Calculated properties

- orthorhombic Sc4Li2Al3Ga intermetallic [Amm2]: WC (remark: doubtful: it includes the strain energy of another functional's geometry) mixing energy relative to Sc2LiGa2 and Sc2LiAl2 in the P4/mbm structure 1.434 meV atom⁻¹